HgSnSe2, atomically thin sheet by PBEsol+D3(BJ) -> mean in-plane Young's modulus of the sheet 24.59 N/m
MoSeTe, atomically thin sheet by r2SCAN -> mean in-plane Young's modulus of the sheet 95.65 N/m
TiS2, atomically thin sheet by PBEsol -> mean in-plane Young's modulus of the sheet 80.57 N/m
CdF2, sheet by r2SCAN -> mean in-plane Young's modulus of the sheet 41.18 N/m
InB3N2P2, atomically thin sheet by PET-OMat-S (machine-learned potential) -> mean in-plane Young's modulus of the sheet 95.70 N/m
CdBr2, atomically thin sheet by PBEsol -> mean in-plane Young's modulus of the sheet 25.60 N/m